Computed values

At the r2SCAN+rVV10 level, a short-circuited IrO2(100)/Hf0.5Zr0.5O2(001)/IrO2(100) capacitor with a polar Pca2_1 film and O-terminated electrodes (6 cation planes thick, ordered alloy, rutile IrO2 strained to fit the film, abrupt single-domain model, polarization counted from cubic fluorite, polarity named as it started) (remark: not checked against measurements) shows a mean bulk cation–anion polar displacement along the out-of-plane direction of 0.29 Å.
According to r2SCAN+rVV10, a shorted thin-film capacitor of wurtzite-structured Ga0.67Sc0.33N(0001) with N-terminated ZrN(111) as top and bottom electrodes (8 cation planes thick, ordered alloy with zigzag chains of the rarer cation, rock-salt ZrN strained to fit the film, abrupt single-domain model) (remark: not checked against measurements) has a mean bulk cation–anion polar displacement along the out-of-plane direction of 0.58 Å.
According to r2SCAN+rVV10, a short-circuited TiN(001)/KNbO3(001)/TiN(001) heterostructure with KNbO3 in the tetragonal P4mm phase (16 cation planes thick, ending in NbO2 below and KO above, rock-salt TiN strained to fit the film, started as one domain, polarized away from the top interface) (remark: not checked against measurements) has a mean bulk cation–anion polar displacement along the out-of-plane direction of 0.14 Å.
At the r2SCAN+rVV10 level, a shorted capacitor of wurtzite Al0.67Sc0.33N (0001) on Pt(111) and under Nb-ended NbN(111) (8 cation planes thick, ordered alloy with zigzag chains of the rarer cation, fcc Pt and rock-salt NbN strained to fit the film, abrupt single-domain model, polarized away from the top interface) (remark: not checked against measurements) shows a mean bulk cation–anion polar displacement along the out-of-plane direction of 0.50 Å.
At the r2SCAN+rVV10 level, a shorted capacitor of wurtzite AlN (0001) between Pt(111) electrodes (8 cation planes thick, fcc Pt strained to fit the film, single domain, with 1/3 O added for each outermost cation at its top interface, polarized toward the top interface) (remark: not checked against measurements) shows a mean bulk cation–anion polar displacement along the out-of-plane direction of 0.59 Å.
At the r2SCAN+rVV10 level, a shorted capacitor of tetragonal (P4mm) PbTiO3 (001) between Au(001) electrodes (17 cation planes thick, ending in TiO2, fcc Au strained to fit the film, abrupt single-domain model) (remark: not checked against measurements) shows a mean bulk cation–anion polar displacement along the out-of-plane direction of 0.41 Å.
At the r2SCAN+rVV10 level, a shorted metal/Ga0.67Sc0.33N/metal structure ((0001)-oriented wurtzite film, Zr(0001) electrodes) (8 cation planes thick, ordered alloy with zigzag chains of the rarer cation, hcp Zr strained to fit the film, single domain) (remark: not checked against measurements) shows a mean bulk cation–anion polar displacement along the out-of-plane direction of 0.58 Å.